BEEF-vdW run on AgBiTe (C2/c) (remark: doubtful: it includes the strain energy of another functional's geometry) finished: E_form = -0.01 eV per atom
r²SCAN run on Zr4PtIn2Ga (I4/mmm) finished: a = 4.380 Å, lattice parameter c = 33.65 Å, ρ = 8.840 g/cm3, avg. NN distance r_NN = 2.995 Å
PET-MAD-S 1.6 (machine-learned potential) run on Ca2Ir3As4 (P4mm) finished: atomic volume = 19.0 Å³ per atom
r2SCAN+D3(BJ) run on trigonal PtTeSe (P-3m1, no. 164) finished: bulk modulus B = 53 GPa
HSE06 run on tetragonal LiLa2AuO2Te2 (P-4m2, no. 115) finished: theoretical smallest direct gap = 2.204 eV, direction-averaged hole mass m_h (harmonic mean) = 0.416 mₑ
LDA run on tetragonal Cs3Ag2I (P4/mmm, no. 123) (remark: doubtful: it relaxed to a cell whose proportions differ from the given one's by over 8%) finished: atomic volume = 38.2 Å³ per atom
r²SCAN run on monoclinic In2Ga2BAs5 (Cm, no. 8), -2% uniaxial strain along [100] finished: atomic volume = 22.5 Å³ per atom
WC run on rhombohedral CuAlS2 (R-3m, no. 166) finished: electron effective mass m* = 0.38 mₑ [expt.: CuAlS2 (I-42d): electron mass 0.12 m_e (single crystal, exciton reflectivity analysis)]
PET-OMat-S (machine-learned potential) run on Heusler VNi2Al finished: atomic volume = 12.1 Å³ per atom
r²SCAN run on tetragonal FeCo2PtN (P4/mmm, no. 123), at 9 GPa finished: total magnetic moment per atom = 1.29 μB per atom
SOGGA run on Ca3Ni8Cd (R3m), at 5 GPa finished: electronic DOS in a window of about ±0.4 eV centered on the Fermi energy = 0.865 states/eV per atom
r²SCAN run on cubic PuAl3 (Pm-3m, no. 221) (remark: not the ground state) finished: electronic DOS in a window of about ±0.2 eV centered on the Fermi energy = 1.304 states/eV per atom, mean Fermi velocity ⟨v_F⟩ = 2.320 10⁵ m/s, spin polarization near the Fermi level = 69.61 %, max. atomic spin moment m_s = 5.057 μ_B
PET-OMat-S (machine-learned potential) run on tetragonal InAsS4 (I-4, no. 82) finished: bulk modulus B = 13 GPa
HSE06 run on CsVN2 (Fd-3m), +0.5% uniaxial strain along [110] finished: theoretical E_gap = 1.25 eV
mBEEF run on orthorhombic La6GeAs2 (Amm2, no. 38) (remark: doubtful: the cells may differ in a second way, such as a distortion that only some of them made, so their differences needn't come from the stated change) finished: electronic DOS in a window of about ±0.2 eV centered on the Fermi energy = 1.200 states/eV per atom
PBEsol+DMFT run on orthorhombic V5Re6Si (Cmmm, no. 65) finished: largest long-lived d-shell local moment in the paramagnetic state = 0.000 μ_B, largest instantaneous d-electron local moment = 1.738 μ_B, quasiparticle mass enhancement = 1.058
r²SCAN run on rhombohedral PbSi6CGe6 (R3m, no. 160) (remark: doubtful) finished: electronic DOS in a window of about ±0.4 eV centered on the Fermi energy = 0.111 states/eV per atom
rev-vdW-DF2 run on HfSe3 (P21/m), +1.5% uniaxial strain along [010] finished: atomic volume = 23.6 Å³ per atom
rev-vdW-DF2 run on trigonal TiSeTe (P3m1, no. 156) finished: electronic DOS in a window of about ±0.2 eV centered on the Fermi energy = 0.431 states/eV per atom, mean Fermi velocity ⟨v_F⟩ = 3.487 10⁵ m/s
SevenNet-0 (machine-learned potential) run on Wadsley–Roth Nb12WO33, +1% biaxial strain in the (100) plane finished: atomic volume = 14.7 Å³ per atom
vdW-DF run on Zn2SnSiO6 (R3) (remark: doubtful) finished: direction-averaged hole mass m_h (harmonic mean) = 4.037 mₑ
SevenNet-0 (machine-learned potential) run on hexagonal RbScTe2 (P6_3/mmc, no. 194) (remark: without LO-TO splitting) finished: highest optical phonon frequency at Γ = 197 cm-1
PBEsol run on rhombohedral LaCdPS (R-3m, no. 166), on the lattice of LaZnPS finished: direction-averaged hole mass m_h (harmonic mean) = 0.542 mₑ, shear modulus (VRH average) = 32.87 GPa, VRH Young's modulus = 87.86 GPa, stiffness matrix element C11 = 137.1 GPa, stiffness matrix element C12 = 79.60 GPa
HSE06 run on hexagonal RbKInSb (P-6m2, no. 187) finished: theoretical E_gap = 0.00 eV